Computed values

wurtzite GaN (space group P63mc), Al on Ga's site next to Mn on Ga's site, charge 0, spin 2, about Cs symmetry, nucleus: Mn with 4 N at 1.95 to 2.02 Å, part of the defect and with the most spin by PBEsol on HSE06 geometries (remark: not checked against measurements) => quadrupole coupling eQVzz/h of ⁵⁵Mn -36.7 MHz